First-principles data

* Ta<sub>4</sub>Fe<sub>4</sub>Si<sub>7</sub> (tantalum iron silicide) (#139), (211) surface plane: r2SCAN meta-GGA vacuum work function 4.3 eV
* ThRu<sub>2</sub>Ge<sub>2</sub> (thorium ruthenium germanide) (#139), (001) surface plane: r2SCAN meta-GGA vacuum work function 2.8 eV
* La4InTe3 (I4/mmm), (100) surface: r2SCAN+rVV10 vacuum work function 3.1 eV
* intermetallic Mg<sub>6</sub>Pt (#63), (221) surface plane: r2SCAN meta-GGA vacuum work function 3.7 eV
* Pd<sub>4</sub>Cu<sub>5</sub>Si (palladium copper silicide) (#2), (-121) surface plane: r2SCAN meta-GGA vacuum work function 4.7 eV
* intermetallic LaGaSn (#63), (010) surface plane: r2SCAN+rVV10 vacuum work function 2.7 eV
* intermetallic Sc<sub>2</sub>Zn<sub>2</sub>In (#127), (301) surface plane: r2SCAN meta-GGA vacuum work function 3.7 eV
* Y<sub>4</sub>ZrN<sub>5</sub> (yttrium zirconium nitride) (#87), (310) surface plane: r2SCAN+rVV10 vacuum work function 1.9 eV
* intermetallic Ni<sub>4</sub>Pt<sub>4</sub>Ga (#139), (110) surface plane: r2SCAN meta-GGA vacuum work function 5.2 eV
* Hf<sub>2</sub>TaGe<sub>2</sub> (hafnium tantalum germanide) (#127), (100) surface plane: r2SCAN meta-GGA vacuum work function 4.0 eV
* AgV<sub>2</sub>O<sub>6</sub> (silver vanadium oxide) (#2), (01-2) surface plane: r2SCAN meta-GGA vacuum work function 7.0 eV
* Sc<sub>4</sub>Se<sub>3</sub>S<sub>2</sub> (#12), (001) surface plane: r2SCAN meta-GGA vacuum work function 3.9 eV